rev-vdW-DF2 gives Ir(CH2CHCH2)2(CH2CHCH) adsorbed on Al/Ir-terminated IrAl(110) (remark: this method missed its lab check) a formation energy relative to Ir(s), CH4(g) and H2(g) of 8.02 eV. B2GP-PLYP-D3(BJ)//ωB97X-D3(BJ) predicts that the gas-phase dissociative ionization e⁻ + IrH(chd) → IrH + chd⁺ + 2 e⁻ (chd: 1,3-cyclohexadiene) (remark: not checked against measurements) has a thermochemical threshold E_th(0 K) of 11.36 eV. r2SCAN meta-GGA predicts that an O atom (bonded to 3 In and 1 Zn; 3.23 Å from the defect) at interstitial H (charge +1; as a hydroxyl; nearest metals Zn at 2.3 Å, In at 2.6 Å, In at 2.6 Å, Zn at 2.6 Å and In at 2.9 Å) in amorphous In-Zn-O with In:Zn = 2:1 (remark: such values missed their lab check; a learned potential made the glass) has a C_Q(¹⁷O) of -1.37 MHz and a quadrupole asymmetry parameter η of 0.56. transition-state theory on PBEsol with r2SCAN+rVV10's prefactor predicts that a single Ir adatom on Ir(111) with In in a quarter of its top layer (remark: not checked against measurements; the added element's arrangement is assumed; the prefactor is assumed, and may be tenfold off) has a single-path rate of place exchange between adatom and surface atom at 25 °C of 2.6e-09 s⁻¹, a single-path rate of place exchange between adatom and surface atom at 100 °C of 3.7e-05 s⁻¹, a single-path rate of place exchange between adatom and surface atom at 250 °C of 2.0 s⁻¹ and a single-path rate of place exchange between adatom and surface atom at 400 °C of 850 s⁻¹. r2SCAN+rVV10//rev-vdW-DF2 gives the reaction SiHOH* → SiOH* + H* on W(110) (remark: the same calculation in rev-vdW-DF2 missed its lab check) a forward activation barrier from the adsorbed reactant of 0.04 eV. HSE06 on r2SCAN geometries gives an O atom (bonded to 1 In, 1 Ga and 1 Zn; 3.81 Å from the defect) at an O vacancy (charge +2; the missing O was bonded to 1 In and 2 Zn; nearest metals Zn at 2.2 Å, Zn at 2.3 Å, In at 2.4 Å, Zn at 3.1 Å and In at 3.1 Å) in amorphous mixed oxide of indium, gallium and zinc in the atomic proportions 2:1:3 (remark: such values missed their lab check; a learned potential made the glass) a C_Q(¹⁷O) of 4.75 MHz. harmonic transition-state theory on optB88-vdW//rev-vdW-DF2 gives CH2CHC* → CHCHC* + H* on Ru(10-11) (remark: the same calculation in rev-vdW-DF2 missed its lab check on barriers) a log10 of the forward rate constant in s⁻¹ at 200 °C of 10.3, a log10 of the forward rate constant in s⁻¹ at 300 °C of 10.8, a log10 of the forward rate constant in s⁻¹ at 400 °C of 11.1 and a log10(k_rev/s⁻¹) at 300 °C, per site at unit coverages of 7.3. r2SCAN meta-GGA predicts that the (N_i–C_Si) defect complex in diamond cubic Si (charge 0, C1 symmetry, local vibrational mode: the 5th highest of 5) has an ω_harm of 591 cm-1, a harmonic frequency with ¹³C substituted for ¹²C at the defect C atom of 574 cm-1 and a harmonic frequency with one ²⁸Si atom 2.00 Å from the defect's C replaced by ³⁰Si of 589 cm-1.